Simulation summary

Task: estimate the DFT-PBEsol result for In substituting for Cd in YbCdGe (P31m) (1 in 9).
Answer: substitution energy E$_{sub}$ 0.3 eV